Simulation summary

Compound & Symmetry & Case & Method & Result \\
\hline
B2 MgAu & Pm-3m & - & PBE & E_form -0.61 eV per atom \\
trigonal LuAgTe₂ & P3m1 & - & DD-r2SCANH with spin-orbit coupling & excess of the smallest direct bandgap over the fundamental bandgap at the DD-r2SCANH level 0.80 eV \\
YNb2Si2 & P4/mbm & - & r2SCAN & V/N 18.3 Å3/atom \\
triclinic Mn₃Cr₂O₈ & P1̄ & - & r2SCAN & V/N 10.7 Å3/atom \\
Na2CrO3 & C2/m & - & r2SCAN+U & V/N 10.5 Å3/atom \\
monoclinic Cu₄NiO₅ & C2/m & - & r2SCAN & E_form -0.75 eV per atom \\
Ra2AcPaO6 & C2/m & - & r2SCAN & E_form -3.48 eV per atom \\
tetragonal Li₃BN₂ & P4₂/mnm & - & r2SCAN & bulk modulus 75 GPa \\
monoclinic LiInSi₂O₆ & C2/c & - & r2SCAN & E_form -2.66 eV per atom \\
rhombohedral CaSb₂F₁₂ & R3̄ & - & r2SCAN+rVV10 & E_form -2.88 eV per atom \\
monoclinic Ag₅CuPt₂O₈ & C2/m & transition: Néel & r2SCAN linear response & width of the magnon spectrum calculated by linear response 238 meV \\
rhombohedral Ni₂Zr₃S₆ & R3 & neutral Ni monovacancy (V_Ni), Ni-rich & r2SCAN & defect formation energy 0.07 eV \\